Formula; Theory; Remark; d(W–Cl) at the transition state for the bond being cleaved [Å]; Transition-state Cl–Si distance for the bond being formed [Å]; Transition-state imaginary-mode wavenumber with immobile slab atoms, sign dropped [1/cm]; net charge on the adsorbate at the saddle point (Bader partitioning) [e]; ΔE_ZPE‡ for the forward reaction [eV]
reaction WCl5* + SiI3* → WCl4* + SiClI3* on the Si-terminated tetragonal WSi2(112) surface; rev-vdW-DF2; "a much lower path may exist; a reactant or product has no intact minimum; further bonds break past the saddle"; 2.66; 3.08; 69; -2.37; -0.02